Computed values

1. AgCsBr2 in P4/mmm: DFT (PBEsol) (remark: doubtful: the cell and its end members may not have kept one structure) mixing energy relative to AgBr and CsBr in the Fm-3m structure 289.2 meV/atom